At the HSE06 on r2SCAN+rVV10 geometries level, Ti-doped monoclinic HfO2 (P21/c) with 6.25% of cation sites substituted (clamped to the polar phase's (111) plane at -2% biaxial strain, in its own lowest orientation, one quasi-random Hf30Ti2O64 cell) (remark: not checked against measurements; the monoclinic phase is strongly distorted) shows an energy relative to the polar Pca21 film of -40.7 meV per formula unit.
At the GGA-PBEsol level, monoclinic (P21/c) HfO2 with uncompensated vacancies on 3.12% of the O sites (clamped to the polar phase's (111) plane at +2% biaxial strain, in its own lowest orientation, Hf32O62 cell) (remark: not checked against measurements) shows an energy relative to the polar Pca21 film of -15.2 meV per formula unit.
At the r2SCAN+rVV10 level, antipolar Pbca-HfO2 with 6.25% of the host cations replaced by strontium and 3.12% of the oxygen sites left vacant to compensate (clamped to the polar phase's (111) plane at 0% biaxial strain, in its own lowest orientation, one quasi-random Hf30Sr2O62 cell) (remark: not checked against measurements) shows an energy relative to the polar Pca21 film of -25.4 meV per formula unit.
At the r2SCAN+rVV10 level, t-phase Hf0.5Zr0.5O2 (space group P42/nmc) with 6.25 cation% Sn (clamped to the polar phase's (001) plane at -2% biaxial strain, in its own lowest orientation, one quasi-random Hf15Zr15Sn2O64 cell) (remark: this method missed its lab check) shows an energy relative to the polar Pca21 film of 43.9 meV per formula unit.
At the DFT-LDA level, HfO2:Nd (6.25 cat%) in the monoclinic P21/c phase with compensating V_O on 1.56% of sites (clamped to the polar phase's (001) plane at 0% biaxial strain, in its own lowest orientation, one quasi-random Hf30Nd2O63 cell) (remark: not checked against measurements) shows an energy relative to the polar Pca21 film of -21.6 meV per formula unit.
According to GGA-PBEsol, La/Ta co-doped tetragonal ZrO2 (P42/nmc) with 6.25% La and 6.25% Ta on the cation sites (clamped to the polar phase's (001) plane at -2% biaxial strain, in its own lowest orientation, one quasi-random Zr28La2Ta2O64 cell) (remark: the same calculation in r2SCAN+rVV10 missed its lab check) has an energy relative to the polar Pca21 film of -7.1 meV per formula unit.
At the HSE06 on r2SCAN+rVV10 geometries level, ZrO2:Ca (6.25 cat%) in the monoclinic P21/c phase with compensating V_O on 3.12% of sites (clamped to the polar phase's (001) plane at +2% biaxial strain, in its own lowest orientation, one quasi-random Zr30Ca2O62 cell) (remark: not checked against measurements; the polar phase is strongly distorted) shows an energy relative to the polar Pca21 film of -81.7 meV per formula unit.
At the GGA-PBEsol level, HfO2 in the orthorhombic Pbcn structure with 3.12% Be on the cation sublattice and 1.56% charge-compensating vacancies on the O sublattice (clamped to the polar phase's (001) plane at -2% biaxial strain, in its own lowest orientation, one quasi-random Hf31BeO63 cell) (remark: not checked against measurements) shows an energy relative to the polar Pca21 film of 27.0 meV per formula unit.
According to GGA-PBEsol, Ce-alloyed polar Pca2₁ HfO2 with Ce on 12.5% of cation sites (clamped to the polar phase's (001) plane at -2% biaxial strain, in its own lowest orientation, one quasi-random Hf28Ce4O64 cell) (remark: not checked against measurements) has an energy relative to the polar Pca21 film of -23.7 meV per formula unit.
At the DFT-LDA level, t-phase Hf0.5Zr0.5O2 (space group P42/nmc) with 12.5 cation% Ti (clamped to the polar phase's (111) plane at 0% biaxial strain, in its own lowest orientation, one quasi-random Hf14Zr14Ti4O64 cell) (remark: the same calculation in r2SCAN+rVV10 missed its lab check; the tetragonal cell is distorted, and is tetragonal only on average) shows an energy relative to the polar Pca21 film of 29.2 meV per formula unit.
According to GGA-PBEsol, magnesium-doped tetragonal ZrO2 (space group P42/nmc) with Mg on 6.25% of its cation sites and compensating vacancies on 3.12% of its O sites (clamped to the polar phase's (001) plane at 0% biaxial strain, in its own lowest orientation, one quasi-random Zr30Mg2O62 cell) (remark: the same calculation in r2SCAN+rVV10 missed its lab check; the polar phase is strongly distorted) has an energy relative to the polar Pca21 film of -7.5 meV per formula unit.
At the HSE06 on r2SCAN+rVV10 geometries level, the antipolar Pbca phase of Hf0.5Zr0.5O2 with uncompensated oxygen vacancies at 1.56% of the oxygen sites (clamped to the polar phase's (111) plane at +2% biaxial strain, in its own lowest orientation, one quasi-random Hf16Zr16O63 cell) (remark: not checked against measurements) shows an energy relative to the polar Pca21 film of -1.8 meV per formula unit.
At the r2SCAN+rVV10 level, tetragonal (P42/nmc) Hf0.5Zr0.5O2 (clamped to the polar phase's (101) plane at +2% biaxial strain, in its own lowest orientation, one quasi-random Hf16Zr16O64 cell) (remark: this method missed its lab check; the tetragonal cell is distorted, and is tetragonal only on average) shows an energy relative to the polar Pca21 film of 36.9 meV per formula unit.
At the HSE06 on r2SCAN+rVV10 geometries level, Nd-substituted polar orthorhombic ZrO2 with Nd on 6.25% of cation sites and 1.56% of the O sites vacant to compensate it (clamped to the polar phase's (001) plane at 0% biaxial strain, in its own lowest orientation, one quasi-random Zr30Nd2O63 cell) (remark: not checked against measurements) shows an energy relative to the polar Pca21 film of 0.0 meV per formula unit.
At the r2SCAN+rVV10 level, La-substituted polar orthorhombic ZrO2 with La on 12.5% of cation sites and 3.12% of the O sites vacant to compensate it (clamped to the polar phase's (111) plane at 0% biaxial strain, in its own lowest orientation, one quasi-random Zr28La4O62 cell) (remark: not checked against measurements; the polar phase is strongly distorted; the best-oriented polar phase is strongly distorted) shows an energy relative to the polar Pca21 film of 0.0 meV per formula unit.
According to GGA-PBEsol, antipolar Pbca-Hf0.5Zr0.5O2 with 12.5% of the host cations replaced by scandium and 3.12% of the oxygen sites left vacant to compensate (clamped to the polar phase's (001) plane at 0% biaxial strain, in its own lowest orientation, one quasi-random Hf14Zr14Sc4O62 cell) (remark: not checked against measurements) has an energy relative to the polar Pca21 film of -3.9 meV per formula unit.
At the DFT-LDA level, Y/Ta co-doped tetragonal Hf0.5Zr0.5O2 (P42/nmc) with 6.25% Y and 6.25% Ta on the cation sites (clamped to the polar phase's (001) plane at 0% biaxial strain, in its own lowest orientation, one quasi-random Hf14Zr14Y2Ta2O64 cell) (remark: the same calculation in r2SCAN+rVV10 missed its lab check) shows an energy relative to the polar Pca21 film of 36.0 meV per formula unit.
At the HSE06 on r2SCAN+rVV10 geometries level, yttrium-doped tetragonal Hf0.5Zr0.5O2 (space group P42/nmc) with Y on 12.5% of its cation sites and compensating vacancies on 3.12% of its O sites (clamped to the polar phase's (111) plane at -2% biaxial strain, in its own lowest orientation, one quasi-random Hf14Zr14Y4O62 cell) (remark: the same calculation in r2SCAN+rVV10 missed its lab check) shows an energy relative to the polar Pca21 film of -21.6 meV per formula unit.
According to r2SCAN meta-GGA, polar orthorhombic (Pca21) ZrO2 (clamped to the polar phase's (011) plane at +2% biaxial strain, in its own lowest orientation) (remark: not checked against measurements) has an energy relative to the polar Pca21 film of 0.0 meV per formula unit.
At the r2SCAN+rVV10 level, antipolar Pbca-HfO2 with 6.25% of the host cations replaced by lanthanum and 1.56% of the oxygen sites left vacant to compensate (clamped to the polar phase's (111) plane at +3% biaxial strain, in its own lowest orientation, one quasi-random Hf30La2O63 cell) (remark: not checked against measurements) shows an energy relative to the polar Pca21 film of -14.0 meV per formula unit.
According to HSE06 on r2SCAN+rVV10 geometries, lanthanum-doped tetragonal HfO2 (space group P42/nmc) with La on 12.5% of its cation sites and compensating vacancies on 3.12% of its O sites (clamped to the polar phase's (001) plane at +2% biaxial strain, in its own lowest orientation, one quasi-random Hf28La4O62 cell) (remark: the same calculation in r2SCAN+rVV10 missed its lab check; the polar phase is strongly distorted; the tetragonal cell is distorted, and is tetragonal only on average) has an energy relative to the polar Pca21 film of -12.8 meV per formula unit.
According to r2SCAN meta-GGA, Sc-substituted polar orthorhombic HfO2 with Sc on 6.25% of cation sites and 1.56% of the O sites vacant to compensate it (clamped to the polar phase's (001) plane at -1% biaxial strain, in its own lowest orientation, one quasi-random Hf30Sc2O63 cell) (remark: not checked against measurements) has an energy relative to the polar Pca21 film of 0.0 meV per formula unit.
At the DFT-LDA level, Y-substituted polar orthorhombic HfO2 with Y on 6.25% of cation sites and 1.56% of the O sites vacant to compensate it (clamped to the polar phase's (111) plane at -3% biaxial strain, in its own lowest orientation, one quasi-random Hf30Y2O63 cell) (remark: not checked against measurements) shows an energy relative to the polar Pca21 film of -1.7 meV per formula unit.
According to r2SCAN meta-GGA, Y-substituted polar orthorhombic HfO2 with Y on 12.5% of cation sites and 3.12% of the O sites vacant to compensate it (clamped to the polar phase's (001) plane at 0% biaxial strain, in its own lowest orientation, one quasi-random Hf28Y4O62 cell) (remark: not checked against measurements) has an energy relative to the polar Pca21 film of 0.0 meV per formula unit.
According to r2SCAN+rVV10, antipolar Pbca-ZrO2 with 3.12% of the host cations replaced by beryllium and 1.56% of the oxygen sites left vacant to compensate (clamped to the polar phase's (001) plane at 0% biaxial strain, in its own lowest orientation, one quasi-random Zr31BeO63 cell) (remark: not checked against measurements) has an energy relative to the polar Pca21 film of -10.8 meV per formula unit.
According to r2SCAN meta-GGA, ZrO2:Ga (6.25 cat%) in the monoclinic P21/c phase with compensating V_O on 1.56% of sites (clamped to the polar phase's (111) plane at +2% biaxial strain, in its own lowest orientation, one quasi-random Zr30Ga2O63 cell) (remark: not checked against measurements) has an energy relative to the polar Pca21 film of 4.2 meV per formula unit.
According to r2SCAN meta-GGA, HfO2 (Pbcn, SG 60) with tin at 6.25% of cation sites (clamped to the polar phase's (001) plane at -2% biaxial strain, in its own lowest orientation, one quasi-random Hf30Sn2O64 cell) (remark: not checked against measurements) has an energy relative to the polar Pca21 film of -37.4 meV per formula unit.
At the r2SCAN+rVV10 level, antipolar orthorhombic (Pbca) Hf0.5Zr0.5O2 with Er on 6.25% of the cation sites and compensating vacancies on 1.56% of the O sites (clamped to the polar phase's (001) plane at -2% biaxial strain, in its own lowest orientation, one quasi-random Hf15Zr15Er2O63 cell) (remark: not checked against measurements) shows an energy relative to the polar Pca21 film of -44.1 meV per formula unit.
According to HSE06 on r2SCAN+rVV10 geometries, Hf0.5Zr0.5O2:Ca (6.25 cat%) in the monoclinic P21/c phase with compensating V_O on 3.12% of sites (clamped to the polar phase's (111) plane at 0% biaxial strain, in its own lowest orientation, one quasi-random Hf15Zr15Ca2O62 cell) (remark: not checked against measurements; the monoclinic phase is strongly distorted) has an energy relative to the polar Pca21 film of 25.9 meV per formula unit.
At the DFT-LDA level, erbium-doped tetragonal ZrO2 (space group P42/nmc) with Er on 6.25% of its cation sites and compensating vacancies on 1.56% of its O sites (clamped to the polar phase's (001) plane at -2% biaxial strain, in its own lowest orientation, one quasi-random Zr30Er2O63 cell) (remark: the same calculation in r2SCAN+rVV10 missed its lab check) shows an energy relative to the polar Pca21 film of -37.1 meV per formula unit.
At the HSE06 on r2SCAN+rVV10 geometries level, monoclinic (P21/c) ZrO2 with In on 6.25% of the cation sites and compensating vacancies on 1.56% of the O sites (clamped to the polar phase's (001) plane at -2% biaxial strain, in its own lowest orientation, one quasi-random Zr30In2O63 cell) (remark: not checked against measurements) shows an energy relative to the polar Pca21 film of -47.9 meV per formula unit.
According to r2SCAN+rVV10, non-polar orthorhombic (Pbcn) HfO2 with N on 3.12% of the anion sites and compensating vacancies on 1.56% of the O sites (clamped to the polar phase's (111) plane at +2% biaxial strain, in its own lowest orientation, Hf32O61N2 cell) (remark: not checked against measurements) has an energy relative to the polar Pca21 film of 60.0 meV per formula unit.